Simulation summary

Crystal & Space group & System & lab value & Theory & Remark & Result \\
\hline
Sc₂InAl₂N₅ & Immm & - & - & PET-OMat-S (machine-learned potential) & - & enthalpy of formation -1.1 eV/atom \\
Li2BiNbO6 & R3 & - & - & PBE & - & effective mass of electrons 0.71 m_0 \\
FePdNi & Imm2 & -3% [010] uniaxial strain, lateral dimensions fixed & - & PBEsol & - & computed Eg 0.0 eV \\
Hf₄ZrC₂N₃ & Imm2 & -3% (001) biaxial strain & - & PBE & - & mean density of states in a window of roughly ±0.2 eV centred on EF 0.232 states/eV per atom; strain energy per atom 39.82 meV per atom; average in-plane stress (σxx + σyy)/2 (tensile > 0) -18.11 GPa \\
CaPb₃ & Pm3̄m & - & - & LDA & without LO-TO splitting & highest Γ-point phonon frequency 158 cm⁻¹ \\
Ca₂ZnGe₃H₂ & Pm & - & - & PET-OMat-S (machine-learned potential) & - & bulk modulus 46 GPa \\
Al₄Sb₃Bi & Pmm2 & - & - & PBEsol & doubtful & effective mass of electrons 0.14 m_0 \\
K2TaNbO6 & Fm-3m & at 5 GPa & KTa0.5Nb0.5O3 (alloy) at ambient pressure: band gap = 3.6 eV & r²SCAN & - & computed Eg 2.2 eV \\
AgCuPdAl & F-43m & on the lattice of AgCuPdSn & - & WC & - & mean density of states in a window of roughly ±0.2 eV centred on EF 0.356 states/eV per atom; average Fermi velocity 10.31 10⁵ m/s \\
BAlSb₂ & R3m & +0.5% (0001) biaxial strain & - & PBE & doubtful: the average over energy may be far from the value at the Fermi level itself, and can even change the other way & mean density of states in a window of roughly ±0.2 eV centred on EF 0.041 states/eV per atom \\
PtSi & P6₃/mmc & - & - & PET-OMat-S (machine-learned potential) & - & relative energy vs. the Pnma polymorph 80.05 meV per atom \\
Ba₂Ti₂Co₂As₄O & I4/mmm & biaxially strained by +2.4% in the (001) plane, cell otherwise fixed & - & PBE & - & net magnetic moment μ 0.1 μ_B/atom \\
BaSnNb2O6 & P4/mmm & at 10 GPa & - & CHGNet 0.3.0 (machine-learned potential) & - & volume 13 A^3/atom \\
InLi3Se2 & Cmme & - & - & SCAN & - & computed Eg 0.0 eV \\
Sc₃InGa₂N₆ & C2 & - & - & r²SCAN & - & enthalpy of formation -1.1 eV/atom \\
Cd2Sn3O8 & C2/m & - & - & LDA & - & enthalpy of formation -1.6 eV/atom \\